Simulation summary

## bare Si(100), with buckled dimers (p(2×2)) versus amorphous Si3N4 with 4.3 NH2 and 4.3 NH per nm², initial uptake of PCl3 with no inhibitor, precursor at 10 Pa
transition-state theory on HSE06-D3(BJ)//r2SCAN+rVV10 (no better than guessing on published processes) results
remark: r2SCAN+rVV10 missed its lab check on sticking probabilities; first steps on ideal surfaces, not a film's selectivity; one patch of a glass that a learned potential made; the slab has a lower form; this approach missed its lab check on selectivity; uptake on bare Si may be too high
Δlog₁₀(uptake rate) at 400 °C (bare Si minus Si3N4): 0.8
Δlog₁₀(uptake rate) at 500 °C (bare Si minus Si3N4): 1.2
Δlog₁₀(uptake rate) at 600 °C (bare Si minus Si3N4): 1.5